compound, space group, theory, formation energy from the elements [eV atom⁻¹]
Eu2ZnTiO6, R3, DFT (r2SCAN), -2.89
Mo5Se6Cl6, P31m, r2SCAN+rVV10, -0.98